Simulation summary

| Crystal | Symmetry | Case | Functional | Volume [Å^3/atom] |
|---|---|---|---|---|
| orthorhombic Ag2HgSiS2Se2 | Fmm2 | - | SevenNet-0+D3(BJ) (machine-learned potential) | 23.9 |
| tetragonal EuCuSH | P4/nmm | - | SevenNet-l3i5 (machine-learned potential) | 16.0 |
| monoclinic Sc2Zr3Co2 intermetallic | C2/m | 1.5 GPa | PBEsol | 18.6 |
| tetragonal LaCoAuGa2 intermetallic | P4/nmm | - | HSEsol | 18.3 |